DFT results

A Ni interstitial defect (Ni$_{i}$) in ZnBeGe$_{2}$N$_{4}$ (I-4, tetragonal) was studied in r²SCAN (remark: with the framework broken), where its binding energy of a single interstitial Ni atom equals -4.31 eV.

rock-salt BaS (Fm-3m) was studied in HSE, where its computed smallest direct gap equals 3.25 eV. Experimentally, it has a smallest direct gap of 3.94 eV (NaCl structure, 2 K, at X).

Within r²SCAN+rVV10, Sr$_{3}$RhSn$_{3}$ intermetallic (C2/m, monoclinic) is found to have an atomic volume of 30 A^3/atom.

Ni$_{2}$Te$_{4}$I (C2/m, monoclinic) was studied in r²SCAN+rVV10, where its ΔH$_{f}$ equals -0.2 eV atom⁻¹.

In₁₅ReSe₁₆S₈ (P1, No. 1) was studied in r²SCAN+rVV10, where its compression modulus equals 18 GPa.

Within r²SCAN, an antiperovskite Ti$_{3}$TlC(100) slab is found to have an E$_{surf}$ of 1.9 J/m2.

Within HSE06, as a correction to r²SCAN+rVV10, the (110) surface of ZrMo2O8 (C2/c) is found to have a HSE06 ionisation potential (IP) of 10.66 eV and a depth of the HSE06 conduction band minimum below the vacuum level of 6.28 eV.

Within r²SCAN, the (20-23) face of tungsten manganese silicide W$_{2}$Mn$_{3}$Si (P6$_{3}$/mmc, hexagonal) is found to have an E$_{surf}$ of 2.9 J/m2.

Within r²SCAN, harmonic, ZrTa2N (P4/nmm) is found to have a min. optical phonon freq. at Γ (DFT-r2SCAN, neg. if imag.) of 77 cm⁻¹, a frequency of the top phonon branch at Γ at the r2SCAN level, ignoring LO-TO splitting of 553 cm⁻¹, a minimum r2SCAN phonon frequency at cell-doubling zone-boundary points (negative if imaginary) of 37 cm⁻¹, a frequency of the most unstable phonon mode from r2SCAN (negative, or 0 if all modes are stable) of 0 cm⁻¹, a phonon cutoff frequency from r2SCAN of 560 cm⁻¹ and a r2SCAN phonon frequency averaged over all modes of 235 cm⁻¹.

the strontium cerium zirconium oxide Sr$_{8}$CeZr$_{7}$O$_{24}$ (P-1, triclinic) was studied in r²SCAN0, where its density equals 5.56 g/cm^3 and its formation energy with respect to competing phases equals 12 meV per atom.

Lu$_{5}$In$_{3}$ intermetallic (P6$_{3}$/mcm, hexagonal) was studied in r²SCAN+rVV10, where its atomic volume equals 26 A^3/atom.

the lutetium rhodium germanide LuRhGe (Pnma, orthorhombic) was studied in r²SCAN, where its density equals 10.91 g/cm^3, its formation energy with respect to competing phases equals -38 meV per atom, its energy of cohesion equals 5.59 eV atom⁻¹ and its density of states at the Fermi energy equals 0.34 per eV per atom.